rev-vdW-DF2 predicts that O2* → 2 O* on O-precovered Ir(211) (9.1 O/nm²) (slab area 1.09 × 10⁻¹⁴ cm² per cell) (remark: not checked against measurements; the layer rearranges into a higher form than its reference, and a lower one may exist; the layer has a lower arrangement that the search missed; the search may have missed a lower arrangement of the layer) has a reaction energy (each species adsorbed separately) of -1.28 eV.